{"compound": "gaseous FeCpH(CO)", "system": "name: carbonyl(cyclopentadienyl)hydridoiron", "method": "binary-encounter-Bethe (BEB) theory on G0W0 levels//ωB97X-D3(BJ)", "remark": "not checked against measurements", "total electron-impact ionization cross section at 8 eV [Å²]": 0.00155, "total electron-impact ionization cross section at 10 eV [Å²]": 0.414, "total electron-impact ionization cross section at 12 eV [Å²]": 1.36, "total electron-impact ionization cross section at 15 eV [Å²]": 3.07, "total electron-impact ionization cross section at 20 eV [Å²]": 6.72, "total electron-impact ionization cross section at 30 eV [Å²]": 12.4}